Calculated properties

gas-phase reaction SiMe(NMe2)3 + H2O → SiMe(NMe2)2(OH) + HNMe2 / CCSD(T)//PBE0-D3(BJ) (remark: not checked against measurements; the barrier from the reactants' complex may be much higher) / ΔH^‡ at 298 K for one step, referenced to isolated reactants 93.1 kJ/mol
gas-phase reaction SiH3Me → SiH2 + CH4 / PBE0-D3(BJ) (remark: the same calculation in ωB97M-V missed its lab check) / ΔH‡ (298 K), one step 288.0 kJ/mol / molar entropy of activation for one step at 298 K and 1 bar 17 J/(mol K)
gas-phase reaction TaCl5 + NH3 → TaCl4(NH2) + HCl / CCSD(T)//PBE0-D3(BJ) (remark: not checked against measurements; the barrier from the reactants' complex may be much higher) / ΔH^‡ at 298 K for one step, referenced to isolated reactants 24.0 kJ/mol
the gas-phase reaction Sn(NEt2)2 → Sn(NHEt)(NEt2) + C2H4 / CCSD(T)//PBE0-D3(BJ) (remark: not checked against measurements) / ΔH‡ (298 K), one step 251.3 kJ/mol
the gas-phase reaction Al(CH3CH(CH2)CH3)2Br → Al(CH3CH(CH2)CH3)(CH3)Br + CH3CHCH2 / PBE0-D3(BJ) (remark: the same calculation in ωB97M-V missed its lab check on main-group barriers) / enthalpy of activation at 298 K for a single step 142.9 kJ/mol / S(TS) − S(reactants) at 298 K and 1 bar, single step -12 J/(mol K)
gas-phase reaction Si(nBu)F3 → SiHF3 + C4H8, C4H8: 1-butene / ωB97M(2)//PBE0-D3(BJ) (remark: not checked against measurements) / ΔH‡ (298 K), one step 333.1 kJ/mol
gas-phase reaction AlCl2(OtBu) → AlCl2(OH) + Me2C=CH2 / CCSD(T)//PBE0-D3(BJ) (remark: not checked against measurements) / ΔH‡ (298 K), one step 242.2 kJ/mol
gas-phase reaction of Mo(N(CH<sub>3</sub>)<sub>2</sub>)4 with SiH<sub>4</sub> to form Mo(N(CH<sub>3</sub>)<sub>2</sub>)3(SiH<sub>3</sub>) and HN(CH<sub>3</sub>)<sub>2</sub> / PW6B95-D3(BJ)//ωB97X-D3(BJ) (remark: not checked against measurements) / ΔH‡(298 K) relative to separated reactants on the triplet surface 137.6 kJ/mol
gas-phase formation of AlH(CH<sub>3</sub>O)(CH<sub>3</sub>) and CH<sub>4</sub> from AlH(CH<sub>3</sub>)<sub>2</sub> and CH<sub>3</sub>OH by protonolysis / PW6B95-D3(BJ)//ωB97X-D3(BJ) (remark: the same calculation in ωB97M-V missed its lab check on activation energies) / activation enthalpy at 298 K relative to the separated reactants on the singlet surface -20.7 kJ/mol
gas-phase reaction AlH2(dmap) → AlH(CH3N(CH2)CH2CH(CH3)O) + H2, dmap: 1-dimethylamino-2-propoxide / PBE0-D3(BJ) (remark: the same calculation in ωB97M-V missed its lab check on main-group barriers) / enthalpy of activation at 298 K for a single step 211.9 kJ/mol / S(TS) − S(reactants) at 298 K and 1 bar, single step -8 J/(mol K)
the gas-phase reaction Ta(NtBu)H(NEt2)2 → Ta(NtBu)(NEt2) + HNEt2 / ωB97M-V//PBE0-D3(BJ) (remark: not checked against measurements; the saddle lies below the separated products) / ΔH‡ (298 K), one step 247.8 kJ/mol / ΔG‡ (298 K, 1 bar), one step 248 kJ/mol / ΔG‡ (500 K, 1 bar), one step 249 kJ/mol / ΔG‡ (700 K, 1 bar), one step 251 kJ/mol
the gas-phase ligand exchange MoOCl4 + SiH(CH3)3 → MoH(O)Cl3 + SiCl(CH3)3 / ωB97M-V//ωB97X-D3(BJ) (remark: not checked against measurements) / activation enthalpy at 298 K relative to the separated reactants on the singlet surface 41.8 kJ/mol
gas-phase reaction AsCl3 + HF → AsFCl2 + HCl / ωB97M(2)//PBE0-D3(BJ) (remark: not checked against measurements; the barrier from the reactants' complex may be much higher) / ΔH^‡ at 298 K for one step, referenced to isolated reactants 108.9 kJ/mol
gas-phase reaction SiH2Me2 → SiMe2 + H2 / r2SCAN-D4//PBE0-D3(BJ) (remark: the same calculation in ωB97M-V missed its lab check) / ΔH‡ (298 K), one step 260.4 kJ/mol
gas-phase abstraction Ni(tmeda)Cl2 + SiH3 → Ni(tmeda)Cl + SiH3Cl, tmeda: tetramethylethylenediamine / ωB97M-V//ωB97X-D3(BJ) (ωB97X-V for some structures) (remark: this method missed its lab check on activation energies) / 298 K activation enthalpy for the doublet channel measured from the separated-reactant asymptote -107.5 kJ/mol
the gas-phase ligand exchange Ga(CH3)3 + SiH2Cl2 → GaH(CH3)2 + SiHCl2CH3 / ωB97M-V//ωB97X-D3(BJ) (remark: not checked against measurements) / activation enthalpy at 298 K relative to the separated reactants on the singlet surface 85.0 kJ/mol
gas-phase reaction SiMe2(NMe2)2 → SiHMe2(NMe2) + MeN=CH2 / r2SCAN-D4//PBE0-D3(BJ) (remark: not checked against measurements) / ΔH‡ (298 K), one step 306.9 kJ/mol
gas-phase reaction AlCl2(NEt2) → AlHCl2 + EtN=CHMe / r2SCAN-D4//PBE0-D3(BJ) (remark: not checked against measurements; the saddle lies below the separated products) / ΔH‡ (298 K), one step 122.3 kJ/mol
the gas-phase reaction CH3N(CH3)CH2CH2NCH2 → HN(CH3)2 + CH2CHNCH2 / ωB97M(2)//PBE0-D3(BJ) (remark: the same calculation in ωB97M-V missed its lab check on main-group barriers) / enthalpy of activation at 298 K for a single step 230.0 kJ/mol
gas-phase reaction TaH5 + H2O → TaH4(OH) + H2 / r2SCAN-D4//PBE0-D3(BJ) (remark: not checked against measurements; the reactants first form a complex; the barrier from the reactants' complex may be much higher) / ΔH^‡ at 298 K for one step, referenced to isolated reactants -62.5 kJ/mol
formation of SiH(CH<sub>2</sub>)(CH<sub>3</sub>)<sub>2</sub> and H<sub>2</sub> from SiH(CH<sub>3</sub>)<sub>3</sub> and a free H atom via gas-phase abstraction / PBE0-D3(BJ)//ωB97X-D3(BJ) (remark: the same calculation in ωB97M-V missed its lab check on activation energies) / 298 K activation enthalpy for the doublet channel measured from the separated-reactant asymptote 24.5 kJ/mol
TiBr<sub>4</sub> + SiH<sub>2</sub>Cl<sub>2</sub> → Ti(SiHCl<sub>2</sub>)Br<sub>3</sub> + HBr (silylation, gas phase) / PW6B95-D3(BJ)//ωB97X-D3(BJ) (remark: not checked against measurements) / activation enthalpy at 298 K relative to the separated reactants on the singlet surface 180.8 kJ/mol
TaCl<sub>5</sub> + SiHCl<sub>3</sub> → Ta(SiCl<sub>3</sub>)Cl<sub>4</sub> + HCl (silylation, gas phase) / r2SCAN-D4//ωB97X-D3(BJ) (remark: not checked against measurements) / activation enthalpy at 298 K relative to the separated reactants on the singlet surface 139.4 kJ/mol
gas-phase reaction HfCl4 + HOSiH2OSiH2OH → Hf(OSiH2OSiH2OH)Cl3 + HCl, second reactant: a molecular model of a pair of neighbouring silanols; surface modeled: silica / ωB97M-V//ωB97X-D3(BJ) (remark: not checked against measurements; the saddle lies below the separated products; a proton relay through the neighboring OH wasn't searched, and can be far lower; another of the model's groups binds in the highest saddle, which may lie too low) / activation enthalpy at 298 K relative to the separated reactants on the singlet surface -68.1 kJ/mol
gas-phase reaction Al(MeCp)Cl2 → AlHCl2 + cyclo[C(CH2)CHCHCHCH] / ωB97M-V//PBE0-D3(BJ) (remark: this method missed its lab check on main-group barriers; a bond opens before this saddle, over an unknown barrier) / enthalpy of activation at 298 K for a single step 222.3 kJ/mol
the gas-phase reaction MoOF4 + cyclo[OSiH2OSiH2OSiH2] → MoO(OSiH2OSiH2OSiH2F)F3, second reactant: a molecular model of a siloxane ring of three Si; surface modeled: silica / PW6B95-D3(BJ)//ωB97X-D3(BJ) (ωB97X-V for some structures) (remark: not checked against measurements) / activation enthalpy at 298 K relative to the separated reactants on the singlet surface 17.0 kJ/mol
the gas-phase reaction Ru(C2H5)Cp(CO)2 + Si(OH)(CH3)(OSiH3)2 → Ru(OSi(CH3)(OSiH3)2)Cp(CO)2 + C2H6, second reactant: a molecular model of a silanol beside a methyl; surface modeled: a low-k organosilicate / PW6B95-D3(BJ)//ωB97X-D3(BJ) (remark: not checked against measurements) / activation enthalpy at 298 K relative to the separated reactants on the singlet surface 222.0 kJ/mol
gas-phase reaction Al(CH3CH(CH2)CH3)2(MeCp) → Al(CH3CH(CH2)CH3)(MeCp)(CH3) + CH3CHCH2 / ωB97M-V//PBE0-D3(BJ) (remark: this method missed its lab check on main-group barriers; a bond opens before this saddle, over an unknown barrier) / enthalpy of activation at 298 K for a single step 179.7 kJ/mol
the gas-phase protolysis RuF5 + N2H4 → Ru(NH2NH)F4 + HF / r2SCAN-D4//ωB97X-D3(BJ) (remark: the same calculation in ωB97M-V missed its lab check on activation energies) / 298 K activation enthalpy for the doublet channel measured from the separated-reactant asymptote -93.1 kJ/mol
gas-phase reaction GeH3(NH2) → GeH2 + NH3 / CCSD(T)//PBE0-D3(BJ) (remark: not checked against measurements) / ΔH‡ (298 K), one step 240.4 kJ/mol
the gas-phase reaction B(OiPr)3 + H2S → B(OiPr)2(SH) + iPrOH / r2SCAN-D4//PBE0-D3(BJ) (remark: not checked against measurements; the barrier from the reactants' complex may be much higher) / ΔH^‡ at 298 K for one step, referenced to isolated reactants 99.0 kJ/mol
gas-phase reaction GaH2(vinyl) → GaH3 + C2H2 / PBE0-D3(BJ) (remark: not checked against measurements) / ΔH‡ (298 K), one step 203.9 kJ/mol / molar entropy of activation for one step at 298 K and 1 bar -7 J/(mol K)